Compound  Symmetry  System  Method  Remark  Result
In₂Tl  P6/mmm  -  PBE+SOC  doubtful  density of states N(E) averaged over approximately E_F ± 0.2 eV 0.509 states/eV per atom; average band velocity magnitude at E_F 9.541 10⁵ m/s
BaMn₂O₆Sn  P4/mmm  pressure: 1.5 GPa  PBEsol  -  density of states N(E) averaged over approximately E_F ± 0.2 eV 0.236 states/eV per atom; spin polarization around the Fermi energy 79.15 %; maximum atom-resolved spin moment 2.868 μ_B